Computed values

PBE predicts that the (1 1 0) surface of PtPdNi2 in Pmmm (8.7 Å thin film) has an average nearest-neighbor distance ⟨dNN⟩ of 2.604 angstrom, a height difference between the highest and lowest nuclei in the film of 6.616 angstrom and a minimum atomic pair distance r_min of 2.585 angstrom.
LDA predicts that the (10-10) surface of wurtzite CdSe in P63mc (7.4 Å film) has an average nearest-neighbor distance ⟨dNN⟩ of 2.534 angstrom, a height difference between the highest and lowest nuclei in the film of 5.434 angstrom and a minimum atomic pair distance r_min of 2.496 angstrom.
PBEsol gives the (1 0 0) surface of ZrGeO4 (zirconium orthogermanate) in C2/m (5.6 Å thin film) an average nearest-neighbor distance ⟨dNN⟩ of 1.878 angstrom, a height difference between the highest and lowest nuclei in the film of 3.765 angstrom and a minimum atomic pair distance r_min of 1.794 angstrom.
r2SCAN gives the (1 1 0) surface of chalcopyrite-type zinc tin antimonide (8.9 Å thin film) an average nearest-neighbor distance ⟨dNN⟩ of 2.681 angstrom, a height difference between the highest and lowest nuclei in the film of 7.294 angstrom and a minimum atomic pair distance r_min of 2.612 angstrom.